With GAM, we obtain for a (101)-oriented SrB2C2 surface (space group I4/mcm) (8.9 Å thick film) an IP of 3.38 eV.
With r²SCAN+D3(BJ)-ATM, we obtain for a (11-20)-oriented ScLuLa2O6 surface (space group P-6m2) (5.6 Å thick film) an IP of 4.42 eV.
Calculations on a (010)-oriented Al2GaPSb2 surface (space group Cm) (8.4 Å thick film) with PBEsol yield an IP of 5.03 eV.
With rVV10, we obtain for an ultrathin sheet of AlB2N3 (space group P6_3/mcm) (5L) an IP of 5.40 eV.
Calculations on a (001)-cut slab of ordered Cd0.5Hg0.5Te (~12 Å thick, indexed on the ordered crystal's axes, outermost Te replaced by Se) with TASK yield an IP of 4.92 eV.
Calculations on a (100)-oriented ordered GaP0.6As0.4 surface (space group Imm2) (3.9 Å thick film) with r²SCAN yield an IP of 5.68 eV.
Calculations on the (11-20) surface of Cs2Y2S3Te (space group P3m1) (6.2 Å film) with HSE06 yield an IP of 4.11 eV.
Calculations on a (010)-cut slab of HgCd2Te3 (parent-cubic {110} orientation, thickness of about 14 Å, with replacement of the outermost tellurium by selenium) with TASK yield an IP of 5.40 eV.